a-Al2O3 (7.2 OH/nm²), surface O atom (bonded to 3 Al; accepting an H bond from O; 2.9 Å below the adsorbate-free surface's top heavy atom) beside intact adsorbed TiI4, adsorbed at an areal density of 0.90/nm²; r²SCAN on r²SCAN+rVV10 geometries (remark: one small patch, and a learned potential made the glass; the surface is metastable, as it has a lower form; partly dissociated, with a bond stretched by over 18%; a bond of the surface opens); ground-state partial charge on O from Bader analysis -1.64 e; Bader atomic charge q(O) in the core-hole final state, hole charge counted -0.94 e
alpha-quartz SiO2 in P3221, S on O's site next to Zr on Si's site, charge 0; r²SCAN; q_Bader(O) averaged over 2 atoms 2.4 Å from the defect center -1.44 e; net Bader charge of one oxygen atom located 2.7 Å from the centre of the defect -1.44 e; net Bader charge of one silicon atom located 2.7 Å from the centre of the defect 3.12 e; q_Bader(O) averaged over 2 atoms 3.3 Å from the defect center -1.62 e; net Bader charge of one silicon atom located 3.3 Å from the centre of the defect 3.22 e; net Bader charge of one silicon atom located 3.5 Å from the centre of the defect 3.22 e
hydroxylated monoclinic HfO2(-111), with 2.3 terminal OH and 2.3 bridging OH per nm², O atom (in C6H15O3Si; bonded to C and Si) of the adsorbed product of the step O-H* + Si(OEt)4 → O-Si(OEt)3* + EtOH, coverage 0.76 per nm²; r²SCAN on r²SCAN+rVV10 geometries (remark: the product may have lower forms); ground-state partial charge on O from Bader analysis -1.38 e; Bader atomic charge q(O) in the core-hole final state, hole charge counted -0.78 e; ΔN_Bader of the adsorbate (core-hole state minus ground state, overestimates charge transfer) 0.15
monoclinic ZrO2, carbon dopant on an oxygen site paired with a silicon dopant on a zirconium site (C_O–Si_Zr), O site (3 × Zr, 2.05–2.16 Å), q = +2; r²SCAN; net Bader charge of one oxygen atom located 2.8 Å from the centre of the defect -1.46 e; q_Bader(O) averaged over 2 atoms 3.1 Å from the defect center -1.31 e; net Bader charge of one zirconium atom located 3.4 Å from the centre of the defect 2.63 e; q_Bader(O) averaged over 2 atoms 3.4 Å from the defect center -1.33 e; net Bader charge of one oxygen atom located 3.5 Å from the centre of the defect -1.38 e; net Bader charge of one oxygen atom located 4.3 Å from the centre of the defect -1.30 e